| Crystal | Case | Functional | Remark | Result |
|---|---|---|---|---|
| the aqueous cleavage of the Si-Si bond of Si(SiH3)(SnH3)(OH)-SiH3 (a cluster model of SiGeSn) by F⁻ | 3 further explicit waters, etchant at 1 mol/L, associative path | r2SCAN-D4/SMD//B3LYP-D4 | this method missed its lab check; the change with temperature is unreliable | log10 of the Eyring rate per bond in s⁻¹ (80 °C, 1 mol/L of etchant) 0.4 |
| appearance of Zn⁺ from gas-phase ZnH under electron impact (co-products: H + 2 e⁻) | - | r2SCAN-D4//ωB97X-D3(BJ) | not checked against measurements | thermochemical threshold energy at 0 K 10.52 eV |
| interstitial N at the coincidence interface of B20 CoSi(001) with bcc Ta(110) | one solute atom per 1.15 nm², matched at 6:15 surface cells, rotated by 1°, Ta strained by 2.7% and -3.2% | r2SCAN meta-GGA | this method missed its lab check; an idealized interface, with no sites tried inside the Ta; the host has moments that may be an artifact; the interface was relaxed in a higher electronic state; the conductor would break within itself first | Rice-Wang change in the work of separation per solute atom (negative if embrittling) (solute on the Ta fracture surface) -1.09 eV; change in the work of separation per area (solute on the Ta fracture surface) -0.15 J/m² |
| wurtzite-type GaN with strontium substituted on 16.7% and germanium on 16.7% of the cation sites | fully relaxed, single Ga₃₂Sr₈Ge₈N₄₈ SQS | r2SCAN+rVV10 | - | effective coordination number of N 3.3; mean bond length of N 1.944 Å |
| interstitial hydrogen in amorphous indium gallium tin oxide (In:Ga:Sn = 4:1:1) | sample #1, 155 atoms | DD-PBE0 + transition-state theory with r2SCAN prefactors | a learned potential made the glass; the activation energy is too high, to judge by measurements | log10 of the defect's diffusivity in cm²/s (charge +1, at 100 °C) -19.6; log10 of the defect's diffusivity in cm²/s (charge +1, at 200 °C) -15.9; log10 of the defect's diffusivity in cm²/s (charge +1, at 300 °C) -13.4; log10 of the defect's diffusivity in cm²/s (charge +1, at 400 °C) -11.7 |
| gas-phase dissociative electron attachment e⁻ + GeCl2(OtBu) → GeCl2⁻ + OtBu | - | PBE0-D3(BJ)//ωB97X-D3(BJ) | not checked against measurements | thermochemical threshold energy at 0 K 0.25 eV |
| gas-phase dissociative electron attachment e⁻ + Rh(allyl)(CO) → Rh(CO) + allyl⁻ | - | ωB97M-V//ωB97X-D3(BJ) | not checked against measurements; unsure, as CCSD(T) disagrees | thermochemical threshold energy at 0 K 2.22 eV |
| Ni_6 on clean NiAl(110) | lowest-energy flat-lying configuration | r2SCAN+rVV10 | - | shortest Ni-Ni distance within the cluster 2.35 Å; shortest distance to a surface Al atom 2.29 Å; net Bader charge on the cluster -2.35 e; net Hirshfeld spin moment on the cluster 4.0 μB; adhesion energy against the free cluster frozen in this shape (positive if bound) 12.30 eV |
| pyridine adsorbed on amorphous SiO2 with 4.1 Si-CH3 per nm² | coverage 0.69 × 10¹⁴ cm⁻², molecular state | rev-vdW-DF2//r2SCAN+rVV10 | not checked against measurements; one small patch, and a learned potential made the glass | adsorption energy (negative if bound) -0.55 eV |
| ZnMe2 adsorbed on bare W(110) | coverage 0.88 per nm², intact | r2SCAN+rVV10 | at best metastable, as a reacted form is lower in r2SCAN+rVV10 | net Bader charge on the adsorbate -0.32 e; work function change on adsorption -0.47 eV |
| Sc_Al–O_N complex at the 180° domain wall lying in the (10-10) plane of wurtzite AlN | zigzag inversion domain boundary (IDB*), charge state q = +1, defect at fractional coordinates (0.333, 0.667, 0) and (0.333, 0.667, -0.5) of the non-polar parent cell, one defect per 93 Å² of wall, planar wall motion | r2SCAN on r2SCAN+rVV10 geometries | not checked against measurements; uncorrected for its images' field, which can attract the wall | barrier for the wall to step through the defect (easier direction) 3.260 eV; barrier for the wall to step through the defect (harder direction) 3.448 eV; highest overall climb for the wall to pass the defect (easier direction) 3.448 eV; highest overall climb for the wall to pass the defect (harder direction) 3.453 eV |
| amorphous 1:4:1 indium-gallium-zinc oxide | O atom (bonded to 2 Ga and 1 Zn; 2.86 Å from the defect) at an O vacancy (charge +2; the missing O was bonded to 1 In and 2 Ga; nearest metals Ga at 2.6 Å, In at 2.7 Å, Ga at 3.1 Å, Ga at 3.3 Å and Zn at 3.4 Å) | r2SCAN meta-GGA | such values missed their lab check; a learned potential made the glass; includes a lasting rearrangement of the glass | quadrupole coupling C_Q of ¹⁷O 6.77 MHz; field-gradient asymmetry η 0.51 |
| Gd-doped wurtzite GaN with Gd on 16.7% of cation sites | no applied stress, one SQS realization with cell contents Ga₄₀Gd₈N₄₈, uniformly poled (one domain) | r2SCAN meta-GGA | not checked against measurements | elastic constant C11 281 GPa; elastic constant C12 127 GPa; elastic constant C13 109 GPa; elastic constant C33 286 GPa; elastic constant C44 74 GPa |
| amorphous InGaZnO4 of low density (4.75 g/cm³) | In atom (bonded to 4 O at 2.00 to 2.08 Å), defect-free, quenched sample 3 | LAK on r2SCAN geometries | such values missed their lab check, which had only other elements; a learned potential made the glass; the sign means little, as η is near 1 | quadrupole coupling C_Q of ¹¹⁵In -231 MHz |
| Al(CH₃)F₂* → Al(CH₃)F* + F* on Rh(111) | - | harmonic transition-state theory on RPBE//rev-vdW-DF2 | the saddle has no imaginary mode on a rigid slab | log10 of the forward rate constant in s⁻¹ (200 °C) 1.1; log10 of the forward rate constant in s⁻¹ (300 °C) 3.3; log10 of the forward rate constant in s⁻¹ (400 °C) 4.8; log10 of the backward rate constant in s⁻¹ (300 °C, per site at unit coverages) 11.7; log10 of the reaction probability per collision from the gas (300 °C) -10.7 |
| reaction MoO2(acac)2* + H* → MoO2(acac)* + Hacac* on Mo(110) | Hacac: acetylacetone (enol), acac: acetylacetonate | r2SCAN+rVV10//rev-vdW-DF2 | the same calculation in rev-vdW-DF2 missed its lab check; the saddle is only one stage's, and another may be higher; DFT didn't follow the whole path | activation barrier from the separately adsorbed reactants 1.86 eV |